With PBEsol + Boltzmann transport with a constant mean free path, we obtain for LuCu4Al8 [I4/mmm] (r2SCAN structure) (remark: the same calculation in r2SCAN missed its lab check; a component's sign depends on the scattering that is assumed) an ordinary R<sub>H</sub> (B ∥ a, B → 0, 295 K) of 2.09 ×10⁻¹⁰ m³/C, a 295 K low-field ordinary Hall coefficient (B along c, electrons negative, holes positive) of -0.269 ×10⁻¹⁰ m³/C and an ordinary Hall effect (OHE) coefficient averaged over orientations at 295 K (weak field, negative for electrons) of 1.30 ×10⁻¹⁰ m³/C.
With r2SCAN + Boltzmann transport with a constant mean free path, we obtain for SrHg [Pm-3m, #221] (r2SCAN lattice parameters and atomic positions) (remark: this method missed its lab check; the bands' parts of the mean Hall coefficient nearly cancel, so unequal scattering could change even its sign) an ordinary R<sub>H</sub> at 295 K (low-field limit, negative if electron-like) of 0.485 ×10⁻¹⁰ m³/C.
With r2SCAN + Boltzmann transport with electron-phonon scattering, we obtain for LuPd3 [Pm-3m] (remark: this method missed its lab check on Hall coefficients for a constant mean free path) an ordinary R<sub>H</sub> at 295 K (low-field limit, negative if electron-like) of 0.810 ×10⁻¹⁰ m³/C and a 295 K carrier Hall mobility (phonon scattering only) of 8.9 cm²/Vs.
Calculations on Sc<sub>3</sub>OsC<sub>4</sub> [C2/m, #12] (r2SCAN-optimized geometry with lattice parameters b < c < a) with r2SCAN + Boltzmann transport with a constant relaxation time (remark: this method missed its lab check on Hall coefficients for a constant mean free path; may not be converged; so anisotropic that a polycrystal's value can lie far from the mean) yield an ordinary Hall effect (OHE) coefficient averaged over orientations at 295 K (weak field, negative for electrons) of 1.87 ×10⁻¹⁰ m³/C.
Calculations on YCuSb<sub>2</sub> [P4/nmm, #129] (r2SCAN lattice parameters and atomic positions) with r2SCAN + spin-orbit coupling + Boltzmann transport with a constant relaxation time (remark: the same calculation in r2SCAN missed its lab check on Hall coefficients for a constant mean free path; the mean Hall coefficient's sign depends on the scattering that is assumed; so anisotropic that a polycrystal's value can lie far from the mean) yield an ordinary R<sub>H</sub> (B ∥ a, B → 0, 295 K) of -9.34 ×10⁻¹⁰ m³/C, a 295 K low-field ordinary Hall coefficient (B along c, electrons negative, holes positive) of 0.892 ×10⁻¹⁰ m³/C and an ordinary Hall effect (OHE) coefficient averaged over orientations at 295 K (weak field, negative for electrons) of -5.93 ×10⁻¹⁰ m³/C.
With r2SCAN + spin-orbit coupling + Boltzmann transport with a constant relaxation time, we obtain for Hf<sub>2</sub>Ni<sub>2</sub>Sn [P4<sub>2</sub>/mnm, #136] (r2SCAN lattice parameters and atomic positions) (remark: the same calculation in r2SCAN missed its lab check on Hall coefficients for a constant mean free path; the mean Hall coefficient's sign depends on the scattering that is assumed) an ordinary R<sub>H</sub> (B ∥ a, B → 0, 295 K) of 1.62 ×10⁻¹⁰ m³/C, a 295 K low-field ordinary Hall coefficient (B along c, electrons negative, holes positive) of 15.2 ×10⁻¹⁰ m³/C and an ordinary Hall effect (OHE) coefficient averaged over orientations at 295 K (weak field, negative for electrons) of 6.15 ×10⁻¹⁰ m³/C.
With r2SCAN + Boltzmann transport with a constant relaxation time, we obtain for CaCu2Ge2 [I4/mmm] (r2SCAN structure) (remark: this method missed its lab check on Hall coefficients for a constant mean free path) an ordinary R<sub>H</sub> (B ∥ a, B → 0, 295 K) of 0.569 ×10⁻¹⁰ m³/C, a 295 K low-field ordinary Hall coefficient (B along c, electrons negative, holes positive) of -0.434 ×10⁻¹⁰ m³/C and an ordinary Hall effect (OHE) coefficient averaged over orientations at 295 K (weak field, negative for electrons) of 0.234 ×10⁻¹⁰ m³/C.
Calculations on Chevrel-phase YMo6S8 [R-3] (r2SCAN structure) with r2SCAN + Boltzmann transport with a constant mean free path (remark: this method missed its lab check; so anisotropic that a polycrystal's value can lie far from the mean) yield an ordinary R<sub>H</sub> (B ∥ a, B → 0, 295 K) of 11.3 ×10⁻¹⁰ m³/C, a 295 K low-field ordinary Hall coefficient (B along c, electrons negative, holes positive) of 31.0 ×10⁻¹⁰ m³/C and an ordinary Hall effect (OHE) coefficient averaged over orientations at 295 K (weak field, negative for electrons) of 17.9 ×10⁻¹⁰ m³/C.
Calculations on LaRhGe<sub>3</sub> [I4mm, #107] (r2SCAN lattice parameters and atomic positions) with LAK + Boltzmann transport with a constant mean free path (remark: the same calculation in r2SCAN missed its lab check) yield an ordinary R<sub>H</sub> (B ∥ a, B → 0, 295 K) of 0.551 ×10⁻¹⁰ m³/C, a 295 K low-field ordinary Hall coefficient (B along c, electrons negative, holes positive) of 3.27 ×10⁻¹⁰ m³/C and an ordinary Hall effect (OHE) coefficient averaged over orientations at 295 K (weak field, negative for electrons) of 1.46 ×10⁻¹⁰ m³/C.
With r2SCAN + Boltzmann transport with a constant mean free path, we obtain for Ba<sub>3</sub>Pt<sub>4</sub>Al<sub>4</sub> [Cmcm, #63] (r²SCAN meta-GGA geometry, axes labelled c, a, b from longest to shortest) (remark: this method missed its lab check; the bands' parts of the mean Hall coefficient nearly cancel, so unequal scattering could change even its sign) an ordinary R<sub>H</sub> (B ∥ a, B → 0, 295 K) of -4.66 ×10⁻¹⁰ m³/C, a normal Hall coefficient at 295 K (low field along b, negative for n-type conduction) of -8.12 ×10⁻¹⁰ m³/C, a 295 K low-field ordinary Hall coefficient (B along c, electrons negative, holes positive) of 2.00 ×10⁻¹⁰ m³/C and an ordinary Hall effect (OHE) coefficient averaged over orientations at 295 K (weak field, negative for electrons) of -3.59 ×10⁻¹⁰ m³/C.
Calculations on LuPt<sub>2</sub>Si<sub>2</sub> [I4/mmm, #139] (r2SCAN lattice parameters and atomic positions) with HSE06 + Boltzmann transport with a constant mean free path (remark: the same calculation in r2SCAN missed its lab check; a component's sign depends on the scattering that is assumed) yield an ordinary R<sub>H</sub> (B ∥ a, B → 0, 295 K) of 2.27 ×10⁻¹⁰ m³/C, a 295 K low-field ordinary Hall coefficient (B along c, electrons negative, holes positive) of 0.107 ×10⁻¹⁰ m³/C and an ordinary Hall effect (OHE) coefficient averaged over orientations at 295 K (weak field, negative for electrons) of 1.55 ×10⁻¹⁰ m³/C.
With LAK + Boltzmann transport with a constant mean free path, we obtain for D022 Al<sub>3</sub>V [I4/mmm, #139] (r2SCAN lattice parameters and atomic positions) (remark: the same calculation in r2SCAN missed its lab check; the mean Hall coefficient's sign depends on the scattering that is assumed) an ordinary R<sub>H</sub> (B ∥ a, B → 0, 295 K) of -4.89 ×10⁻¹⁰ m³/C, a 295 K low-field ordinary Hall coefficient (B along c, electrons negative, holes positive) of 46.9 ×10⁻¹⁰ m³/C and an ordinary Hall effect (OHE) coefficient averaged over orientations at 295 K (weak field, negative for electrons) of 12.4 ×10⁻¹⁰ m³/C.
Calculations on C15 TaV<sub>2</sub> [Fd-3m, #227] (r2SCAN lattice parameters and atomic positions) with r2SCAN + Boltzmann transport with a constant mean free path (remark: this method missed its lab check) yield an ordinary R<sub>H</sub> at 295 K (low-field limit, negative if electron-like) of 2.81 ×10⁻¹⁰ m³/C.
With RPBE + Boltzmann transport with electron-phonon scattering, we obtain for RuAl<sub>2</sub> [I4/mmm, #139] (remark: the same calculation in r2SCAN missed its lab check on Hall coefficients for a constant mean free path; it has a gap, or nearly one, in some functional, so may be no metal) an ordinary R<sub>H</sub> (B ∥ a, B → 0, 295 K) of 367 ×10⁻¹⁰ m³/C, a 295 K low-field ordinary Hall coefficient (B along c, electrons negative, holes positive) of 312 ×10⁻¹⁰ m³/C, an ordinary Hall effect (OHE) coefficient averaged over orientations at 295 K (weak field, negative for electrons) of 349 ×10⁻¹⁰ m³/C and a phonon-limited μ<sub>H</sub> at 295 K (from directional averages) of 770 cm²/Vs.
Calculations on L12 TiIr3 [Pm-3m] (r2SCAN structure) with HSE06 + Boltzmann transport with a constant mean free path (remark: the same calculation in r2SCAN missed its lab check) yield an ordinary R<sub>H</sub> at 295 K (low-field limit, negative if electron-like) of 2.04 ×10⁻¹⁰ m³/C.
With PBEsol + Boltzmann transport with a constant relaxation time, we obtain for LuPdSn [P-62m] (r2SCAN structure) (remark: the same calculation in r2SCAN missed its lab check on Hall coefficients for a constant mean free path; so anisotropic that a polycrystal's value can lie far from the mean) an ordinary R<sub>H</sub> (B ∥ a, B → 0, 295 K) of 1.60 ×10⁻¹⁰ m³/C, a 295 K low-field ordinary Hall coefficient (B along c, electrons negative, holes positive) of 29.6 ×10⁻¹⁰ m³/C and an ordinary Hall effect (OHE) coefficient averaged over orientations at 295 K (weak field, negative for electrons) of 10.9 ×10⁻¹⁰ m³/C.